First-principles data

CaHBr2 [C2/m] by r2SCAN+rVV10 -> conduction-band mass along the layers 0.87 m₀, electron DOS mass mde 2.1 m₀, effective DOS Nc (T = 300 K) 7.4e+19 per cm³, energy separation to the next conduction band 0.10 eV, mh 2.4 m₀, in-plane hole effective mass m*h,∥ 4.5 m₀
C2H8Li2N10O3 [P-1] by r2SCAN+rVV10 -> conduction-band mass along the layers 7.8 m₀, electron DOS mass mde 6.0 m₀, effective DOS Nc (T = 300 K) 3.7e+20 per cm³, energy separation to the next conduction band 0.12 eV, mh 17 m₀, in-plane hole effective mass m*h,∥ 18 m₀